{"compound": "tetragonal Ti2N", "space_group": "P42/mnm", "system": "B_i center, another low-energy site, B takes the site of one N and kicks it out, B with 6 Ti neighbors and 0.04 Å from the nearest ideal N site, host N off-lattice", "method": "PBEsol on rescaled r2SCAN geometries", "remark": "not checked against measurements", "ΔE without ZPE vs. the lowest-energy r2SCAN site (B next to 6 Ti and 2 N) [eV]": 0.22}
{"compound": "TiSi2", "space_group": "Fddd", "system": "interstitial P, another low site, P takes a site of Si and pushes that atom out, P next to 5 Ti and 8 Si, host Si displaced off the lattice sites, 0.04 Å from the nearest ideal Si site", "method": "RPBE on rescaled r2SCAN geometries", "remark": "not checked against measurements; the lowest interstitial has a host atom off its site, which may take a high barrier to reach", "energy relative to the most stable r2SCAN site (P with 5 Ti and 9 Si neighbors, host Si displaced off the lattice sites) excluding zero-point energy [eV]": 0.01}
{"compound": "cubic Al2Au", "space_group": "Fm-3m", "system": "B_i center, another low-energy site, B with 1 Au and 4 Al neighbors, 1.40 Å from the nearest ideal Au lattice position", "method": "RPBE on rescaled r2SCAN geometries", "remark": "not checked against measurements; the lowest interstitial has a host atom off its site, which may take a high barrier to reach", "energy relative to r2SCAN's most stable site (B next to 8 Al, host Au displaced off the lattice sites), without zero-point energy [eV]": 0.08}